Zn2YIn3Ge2N8 (space group C2) / HSE06 / median optical transition energy 7.250 eV
BaCaAl4O8 (space group Pm) / r²SCAN / median optical transition energy 12.36 eV / ΔE_mix vs. P21/m CaAl2O4 and P21/m BaAl2O4 38.83 meV/atom
CaSnGeP2 (space group R3m) / LDA / median optical transition energy 2.431 eV
SnS (space group P2_1/m) / M06-SX / median optical transition energy 3.300 eV
KIn2ClBr2 (space group I4/mmm) / r²SCAN / median optical transition energy 5.012 eV
Mg4ZnSTe3Se (space group P1) / r²SCAN / median optical transition energy 5.830 eV / ΔE_mix vs. P1 Mg4ZnSSe4 and P1 Mg4ZnSTe4 10.42 meV/atom
HfTi2SiO8 (space group Cmmm) / r²SCAN / median optical transition energy 7.098 eV
tetragonal SiS2, W_Si defect, 1 of 8 replaced / PBEsol / median optical transition energy 5.248 eV
YCuW2O8 (space group P-1) / BEEF-vdW / median optical transition energy 5.779 eV
rhombohedral BiAlO3 (space group R3c) / PBEsol / median optical transition energy 6.085 eV
Zn6TeSe5 (space group C2) / HSE06 / median optical transition energy 5.232 eV
LaBiO2Br2 (space group P4mm) / rev-vdW-DF2 / median optical transition energy 5.787 eV
Cs2LiAgBr2Cl2 (space group Pmm2) / M11 / median optical transition energy 15.92 eV
Mg3SnSSe3 (space group Cm) / MN15 / median optical transition energy 6.740 eV
T-YTaO4 (space group I41/a) / PBEsol / median optical transition energy 8.474 eV
ScTaO4 (space group Pnc2) / r²SCAN / median optical transition energy 7.994 eV
ZnTe (space group C222) / mBJ / median optical transition energy 4.248 eV
Be8SeO7 (space group P3m1) / HSE06 / median optical transition energy 12.54 eV
Ba7SrGe4As8 (space group P1) / HSEsol / median optical transition energy 3.633 eV
SrIn2S4 (space group I422) / r2SCAN+D3(BJ) / median optical transition energy 6.295 eV
KNa3H4S4 (space group P1) / PBEsol / median optical transition energy 7.466 eV / ΔE_mix vs. Pmc21 KHS and Pmc21 NaHS 4.626 meV/atom
MgPtO3 (space group R3c), Zn substituting for Mg, 1 in 8 / r²SCAN / median optical transition energy 4.048 eV
Cs2LiAgBr3Cl (space group P4mm) / N12 / median optical transition energy 8.251 eV
ordered Zn0.5Cd0.5Se (space group Pmn2_1) / MVS / median optical transition energy 6.336 eV
ordered Ge1.5Si1.5N4 (space group P-6), C_Ge defect, 1 of 6 replaced / TASK / median optical transition energy 11.11 eV
Pb2MoO5 (space group I4mm) / BEEF-vdW / median optical transition energy 5.862 eV
AlIn2Ga3PAs5 (space group R3) / HSE06 / median optical transition energy 4.718 eV / ΔE_mix vs. R3 In3Ga3PAs5 and R3 Al3Ga3PAs5 -0.285 meV/atom
Si4As3NO2 (space group P1) / PBEsol / median optical transition energy 4.411 eV
Mg2NH (space group Fd-3m) / LC-ωPBE / median optical transition energy 12.19 eV
Sb4O7 (space group P-1) / HSE06 / median optical transition energy 7.687 eV
LiTiIrSn (space group F-43m) / WC / median optical transition energy 2.975 eV
GaAl5Sb6 (space group Pmm2) / r²SCAN / median optical transition energy 3.853 eV